Simulation summary

| compound | symmetry | case | theory | remark | result | observed |
|---|---|---|---|---|---|---|
| removal of one neutral fluorine atom from gaseous WF$_4$Cl⁻ to leave WF$_3$Cl⁻ | - | - | ωB97M-V//ωB97X-D3(BJ) | not checked against measurements | dissociation energy at 0 K 5.08 eV | - |
| monoclinic hafnia | P2$_1$/c | F interstitial neighboring a H interstitial, net spin moment: 0 μB for charge 0, 1 μB for charge -1 | DFT (r2SCAN) | one charge is never the lowest (negative U); one charge would lose its carrier to a band; such energies were too low in their lab check | vertical photoionization energy (electron release from charge -1) 0.59 eV | - |
| F⁻-promoted hydrolytic cleavage of the Si–N bond of Si(NHSiH$_3$)$_2$F-NHSiH$_3$ (a cluster representing silicon nitride) in water | - | 3 additional explicit H₂O, etchant at 1 mol L⁻¹, associative reaction path | PBE0-D3(BJ)/SMD//B3LYP-D4 | this method missed its lab check | Gibbs energy of the reactant complex relative to the separated reactants (25 °C) 23.6 kJ/mol; Gibbs energy of the first transition state relative to the separated reactants (Si-O forms and H transfer, 25 °C) 66.1 kJ/mol; Gibbs energy of the first intermediate relative to the separated reactants (adduct, 25 °C) 42.8 kJ/mol; Gibbs energy of the second transition state relative to the separated reactants (2 H transfers, 25 °C) 53.6 kJ/mol; Gibbs energy of the second intermediate relative to the separated reactants (adduct, 25 °C) 22.6 kJ/mol; Gibbs energy of the product complex relative to the separated reactants (25 °C) -8.0 kJ/mol | - |
| rutile TiO$_2$ | - | (001) epi layer, imposed strain = 25% of the fully clamped value on RhO$_2$, sp. gr. P42/mnm | DFT (PBEsol) | not checked against measurements | lowest zone-center optical phonon (24-atom cell, no LO-TO splitting) 24 cm-1; highest zone-center optical phonon (24-atom cell, no LO-TO splitting) 806 cm-1 | - |
| AlHF$_2$* on Al/Ni-terminated NiAl(110) | - | - | detailed balance with unit sticking on rev-vdW-DF2 | this method missed its lab check on binding energies | log10 of the desorption rate constant in s⁻¹ (200 °C) -2.5; log10 of the desorption rate constant in s⁻¹ (300 °C) 0.9; log10 of the desorption rate constant in s⁻¹ (400 °C) 3.2 | - |
| wurtzite Al$_{0.67}$Sc$_{0.33}$N doped with 8.33% Lu on the cation sites | - | zero stress, single Al$_{28}$Sc$_{16}$Lu$_4$N$_{48}$ SQS, lowest-energy unconstrained switching path found, 48 f.u. reversed | HSE06 on r2SCAN+rVV10 geometries | not checked against measurements | switching barrier 59.1 meV per formula unit | - |
| low-density a-InGaZnO$_4$ (ρ = 5.24 g/cm³) | - | O atom (bonded to 3 In and 1 Ga; 3.18 Å from the defect) at interstitial H (charge +1; as a hydroxyl; nearest metals In at 2.6 Å, In at 2.7 Å, In at 2.7 Å, Zn at 2.7 Å and Zn at 3.6 Å) | DFT (r2SCAN) | such values missed their lab check; a learned potential made the glass | quadrupole coupling C_Q of ¹⁷O -2.56 MHz; field-gradient asymmetry η 0.87 | - |
| gallium(III) nitride | - | substitutional Fe on the Ga site neighboring a N vacancy, charge 0, spin 2, about Cs symmetry, nucleus: Ga with 4 N at 1.91 to 1.96 Å, 3.21 Å from the atom with the most spin, mean of 2 alike | hybrid DFT (HSE06) | - | quadrupole coupling eQVzz/h of ⁶⁹Ga -9.49 MHz; field-gradient asymmetry η 0.65; net spin on the atom (in its Voronoi cell) 0.006 electrons; net s spin on the atom (in its PAW sphere) 0.001 electrons; net p spin on the atom (in its PAW sphere) 0.002 electrons; net d spin on the atom (in its PAW sphere) 0.002 electrons | - |
| AlMe2(OiPr) adsorbed on fluorinated β-Ga2O3(010), with 2.9 terminal F and 8.7 bridging F per nm² | - | coverage 0.73 per nm², reacted: split into AlC4H10O (on F and Ga) and CH3 (on Ga), 1 Al-C bond opened | r2SCAN+rVV10 | not checked against measurements; counts from the monomer, though the vapour can be largely dimers; the surface is metastable, as it has a lower form; other products may be lower | reactive adsorption energy from the gas (negative if exothermic) -4.27 eV | - |
| SrIr2B2 | Fddd | r2SCAN structure, axes a < b < c | hybrid DFT (HSE06) | - | mean Fermi velocity 5.17 ×10⁵ m/s | - |
| the aqueous equilibrium [CrO3(OH)]⁻ + H2O2 ⇌ [CrO2(O2)(OH)]⁻ + H2O | - | ligand, in any protonation state: peroxide | r2SCAN-D4/SMD//B3LYP-D4 with no outer waters | not checked against measurements, and ωB97M-V/SMD's mean absolute error on binding constants is 8.1 log units | log10 of the equilibrium constant at 25 °C 3.5 | - |
| zinc-blende GeSi | - | K interstitial | DD-RSH-CAM + a hydrogenic model with r2SCAN's band mass | a lower state may be missing; this method missed its lab check | transition level above valence band (+1/0) 0.99 eV; transition level below conduction band (+1/0) 0.02 eV | - |
| hydroxylated monoclinic ZrO$_2$(001) surface with a bridging OH density of 7.5 nm⁻² | - | reaction O-HfCl3* + H2O → O-HfCl2(OH)* + HCl (co-reactant's ligand exchange; following O-H* + HfCl4 → O-HfCl3* + HCl; the grafted Hf is bonded to two O and one OH of the surface), cell cross-section 1.07 nm² parallel to the surface | transition-state theory on HSE06-D3(BJ)//r2SCAN+rVV10 | r2SCAN+rVV10 missed its lab check on barriers; a higher saddle may lie on the way; a lower path may exist; other bonds change too; the barrier may be largely the molecule's release from another site; the products lie above the transition state | log10 of the rate of crossing the barrier in s⁻¹ (from the gas at 1 Torr, per free site, 300 °C) 1.8; log10 of the rate of crossing the barrier in s⁻¹ (from the gas at 1 Torr, per free site, 400 °C) 1.6; log10 of the rate constant of crossing the barrier in s⁻¹ (from the adsorbed state, 100 °C) -1.0; log10 of the rate constant of crossing the barrier in s⁻¹ (from the adsorbed state, 200 °C) 1.8; log10 of the rate constant of crossing the barrier in s⁻¹ (from the adsorbed state, 300 °C) 3.6; log10 of the rate constant of crossing the barrier in s⁻¹ (from the adsorbed state, 400 °C) 4.8 | - |
| Si(100)-2×1:H, with a single H on every dimer atom | - | reaction MoO2Br2 → MoOBr2(H)* + O* (in which its Mo-O bond parts, with what it took from the surface in brackets), cell footprint 1.18 nm² | optB88-vdW//r2SCAN+rVV10 | not checked against measurements | reaction energy (from the separated reactants to the adsorbed products) -1.39 eV | - |
| HZO | Pc | substitutional W on the Hf site, net spin moment: 2 μB for charge 0, 3 μB for charge -1 | DFT (r2SCAN) | such values missed their lab check | relaxation energy (charge 0, from the geometry of charge -1) 1.31 eV; Huang Rhys factor (charge 0, from the geometry of charge -1) 43; effective phonon energy (charge 0, along the 0/-1 configuration coordinate) 26 meV; effective phonon energy (charge -1, along the 0/-1 configuration coordinate) 19 meV | - |
| Y on Al's site in a stack of amorphous Al$_2$O$_3$ between TiN(001) electrodes with 5.2 more O per nm² | - | 3.6 Å from the electrode's outer plane at interface 1, in the amorphous Al2O3, at a site bonded to 1 N + 5 O, 8.6×10¹³ per cm² | DFT (r2SCAN) | one site in one model; the defect moves or rebonds away from this site; includes a wider rearrangement of the stack; another form of the defect shifts it differently; only its sign was checked against measurements | shift of the electron barrier (positive if the effective work function rises) -0.99 eV | - |
| addition reaction MoO$_2$I$_2$ + CH$_3$OH → MoO(CH$_3$O)(OH)I$_2$ in the gas phase | - | - | r2SCAN-D4//ωB97X-D3(BJ) | not checked against measurements | activation enthalpy at 298 K (from separated reactants, singlet path) 50.4 kJ/mol | - |
| gaseous SnBr3I | - | name: tribromoiodotin | ωB97X-D3(BJ) | - | Sn-Br distance (center to ligand) 2.428 Å; Sn-I distance 2.601 Å; smallest Br-Sn-Br angle 108 degrees; largest Br-Sn-Br angle 109 degrees; smallest Br-Sn-I angle 110 degrees; largest Br-Sn-I angle 111 degrees | - |
| SiI$_2$⁻ + Cl dissociation channel of electron attachment to an isolated SiClI$_2$ molecule | - | - | ωB97M-V//ωB97X-D3(BJ) | not checked against measurements | thermochemical threshold energy at 0 K 1.16 eV | - |
| free pair of neutral nickel and barium atoms | - | lowest-lying electronic state obtained | scalar-relativistic r2SCAN | - | energy of the next electron configuration found above the lowest (1.6 Å apart) 0.71 eV; energy of the next electron configuration found above the lowest (1.8 Å apart) 0.95 eV | - |
| cubic zinc nitride | - | - | rev-vdW-DF2 | - | shortest N-N distance 3.333 Å; shortest N-Zn distance 2.000 Å; shortest Zn-Zn distance 2.712 Å | - |
| Ir$_3$Si | I4/mcm | - | r2SCAN+rVV10//rev-vdW-DF2 | - | energy of formation -0.4 eV per atom | formation enthalpy = -36.7 kcal/mol, or -0.398 eV/atom (298 K) |
| individual iridium atom adsorbed on the (111) surface of copper under an equibiaxial compressive strain of 1.5% | - | - | r2SCAN+rVV10 | - | distance to the nearest Cu atom (at its lowest site) 2.33 Å; height above the clean surface's outermost atom (at its lowest site) 1.77 Å; Bader charge (at its lowest site) -0.42 e; magnitude of its Hirshfeld spin moment (at its lowest site) 0.83 μB | - |
| tungsten disilicide | I4/mmm | C11b structure, equibiaxial tension in the (001) plane, out-of-plane stress relaxed | DFT (r2SCAN) | past the first instability in r2SCAN | mean in-plane true stress (at 14% biaxial strain) 38.3 GPa; mean in-plane true stress (at 16% biaxial strain) 38.6 GPa; mean in-plane true stress (at 18% biaxial strain) 37.6 GPa | - |
| Al$_3$Lu | Pm-3m | Al vacancy | DFT (r2SCAN) | this method missed its lab check on diffusion in compounds | effective formation energy (stoichiometric crystal at 300 °C) 1.31 eV | - |
| gas-phase reaction between SiCl$_4$ and SiH$_3$ yielding SiCl$_3$ and SiH$_3$Cl by abstraction | - | - | PBE0-D3(BJ)//ωB97X-D3(BJ) | - | reaction enthalpy at 298 K -0.6 kJ/mol | - |
| Hhfac adsorbed on Al-terminated θ-CuAl2(001) | - | Hhfac: hexafluoroacetylacetone (enol) | detailed balance with unit sticking on r2SCAN+rVV10//rev-vdW-DF2 | the same calculation in rev-vdW-DF2 missed its lab check on binding energies | log10 of the desorption rate constant in s⁻¹ (200 °C) -15.2; log10 of the desorption rate constant in s⁻¹ (300 °C) -9.2; log10 of the desorption rate constant in s⁻¹ (400 °C) -5.0 | - |
| methylated amorphous SiO$_2$ with 2.8 × 10¹⁴ Si-CH$_3$/cm² and 1.4 × 10¹⁴ OH/cm² (SiOCH model) | - | reaction O-[C3H9Si]* + Ta(NMe2)5 → O-Ta(NMe2)4* + [C3H9Si]NMe2 (Ta(NMe2)5 = pentakis(dimethylamido)tantalum) at a full inhibitor layer of (dimethylamino)trimethylsilane (bound by SiMe3(NMe2) + H* → SiC3H9* + C2H7N; 0.7 per nm²), cell footprint 1.45 nm² | rev-vdW-DF2//r2SCAN+rVV10 | not checked against measurements; one patch of a glass that a learned potential made; the separated products may be too high; the slab may have a lower form | reaction energy (from the separated reactants to the separated products) -0.40 eV | - |
| a-InGaZnO (In:Ga:Zn = 4:2:3) | - | O atom (bonded to 2 In and 2 Zn; 3.37 Å from the defect) at an O vacancy (charge +2; the missing O was bonded to 1 Ga and 2 Zn; nearest metals Zn at 2.0 Å, Ga at 2.1 Å, Zn at 2.3 Å, In at 3.5 Å and Ga at 3.6 Å) | DFT (r2SCAN) | not checked against measurements; a learned potential made the glass; without the cell's charged background, about 0.2 eV higher per unit of positive charge; with the core hole its sign may differ | initial-state O 1s binding-energy shift (relative to its element's mean in the defect-free film) 0.20 eV; initial-state O 1s binding-energy shift (relative to the same atom without the defect) 0.13 eV | - |
| bare α-Al2O3(0001) | - | C atom (bonded to 3 H and C) of intact adsorbed EtSH, coverage 0.73 per nm² | PBEsol ΔSCF on r2SCAN+rVV10 geometries | its lab check passed, but had no case like this | core-level C 1s binding energy (from the vacuum level of the adsorbate-free surface, calibrated to one measured line) 290.53 eV | - |
| the reaction MoOCl4* → MoCl4* + O* on Mo(110) precovered with 7.1 CH3 per nm² | - | 1.12 nm² cell | harmonic transition-state theory on rev-vdW-DF2 | this method missed its lab check on clean surfaces' barriers; the barrier may be too high, as the path starts above the reactants' lowest state; the layer rearranges into a higher form than its reference, and a lower one may exist; may be too fast, as any rise to the separated fragments isn't counted | log10 of the reaction probability per collision from the gas (300 °C, if the layer doesn't block it) 0.0 | - |
| HfBr$_4$ on a-Si$_3$N$_4$ with 4.3 NH$_2$ and 4.3 NH per nm² | - | molecular adsorption, coverage 0.86 nm⁻² | rev-vdW-DF2//r2SCAN+rVV10 | not checked against measurements; one small patch, and a learned potential made the glass; the surface is metastable, as it has a lower form; at best metastable, as a reacted form is lower in r2SCAN+rVV10 | adsorption energy (negative if bound) -1.78 eV | - |